Calculated properties

Formula & Case & Functional & Remark & Result \\
\hline
alpha-cristobalite SiO$_{2}$ (101) surface carrying 4.9 × 10¹⁴ single silanols/cm² & loss peak (mostly the Si-O stretch of O bonded to Ge and Si; the higher in wavenumber of 2 such) in the infrared difference spectrum (after less before, reacting groups only, field normal to the surface, 20 cm-1 line width) of the step Ge-O-H* + HfCl4 → Ge-O-HfCl3* + HCl (earlier: GeCl4 binds at O-H and loses Cl as HCl, then H2O replaces the grafted group's Cl with OH, releasing HCl (three times)), 1.6 nm² per periodic cell & r²SCAN+rVV10 & such values missed their lab check in r2SCAN+rVV10; the product may have lower forms & harmonic wavenumber 1139 cm-1 \\
bare Ge(001) slab with the (2×1) reconstruction & band of the twist of SiH2 bonded to C and Ge (mixed with the rock of CH3 bonded to Si; one mode per cell) at the reacting site after the step SiH3CH3(g) → SiH2CH3* + H* (at the two atoms of one dimer (bare Ge and bare Ge)), 2.6 nm² per periodic cell & r²SCAN+rVV10 & not checked against measurements; the product may have lower forms & infrared intensity (per cell, field normal to the surface) 0.0 km/mol \\
rhombohedral BaTiO$_{3}$ & interstitial Ag (Ag$_{i}$) & r²SCAN with HSE06 band edges & a lower state may be missing; less sure for a partly filled d or f shell; the host's gap is unsure & transition level above valence band (+3/+2) 1.58 eV; transition level below conduction band (+3/+2) 2.38 eV; transition level above valence band (+2/+1) 2.05 eV; transition level below conduction band (+2/+1) 1.91 eV \\
gaseous Sn(OEt) & name: ethoxotin & binary-encounter-Bethe (BEB) theory on Hartree-Fock orbitals with an ωB97M-V threshold & this method missed its lab check & peak total electron-impact ionization cross section 11.3 Å² \\
gaseous Rh(CO)3 & name: tricarbonylrhodium & binary-encounter-Bethe (BEB) theory on G0W0 levels//ωB97X-D3(BJ) & not checked against measurements & total electron-impact ionization cross section at 50 eV 14.0 Å²; total electron-impact ionization cross section at 70 eV 15.3 Å²; total electron-impact ionization cross section at 100 eV 15.4 Å²; total electron-impact ionization cross section at 200 eV 13.0 Å²; total electron-impact ionization cross section at 500 eV 8.03 Å²; total electron-impact ionization cross section at 1000 eV 4.98 Å² \\
Bi_Ta in a-Ta$_{75}$Si$_{25}$ & unweighted average over sites & PBEsol on r²SCAN geometries & not checked against measurements; a learned potential made the glass; only 1 site gave a value; sites were chosen for an easy hop of the host's atom & barrier to hop into a neighbouring Ta vacancy 0.15 eV; activation energy of the vacancy hop relative to Ta's own (barrier difference less binding) -0.95 eV \\
amorphous phase of In-Ga-Zn-O with 1:3:6 cation stoichiometry & Ga atom (bonded to 4 O at 1.77 to 1.88 Å), sample 6, generated by quenching, no defect introduced & LAK on r²SCAN geometries & such values missed their lab check; a learned potential made the glass; the sign means little, as η is near 1 & quadrupole coupling C_Q of ⁷¹Ga -16.2 MHz \\
thermal ALD of HfN on Hf/N-terminated HfN(100) from HfCpCl3, then H2, then NH3 & doses: 10 Pa for 2 s then 100 Pa for 10 s then 100 Pa for 10 s, with 5 s purges & a mean-field microkinetic model on rev-vdW-DF2 (worse than guessing on published processes) & this model missed its lab check; the model lacks some of a nitride's states, so a lack of growth may be false; growth from the precursor alone may be false; the model has no sink for the precursor's carbon, so any that stays limits growth; no growth of HfN, with solid C favoured; that may be false, as this functional puts deposition too far uphill & net Hf growth per cycle (400 °C) 0.025 atoms/nm²; net N growth per cycle (400 °C) 0.034 atoms/nm² \\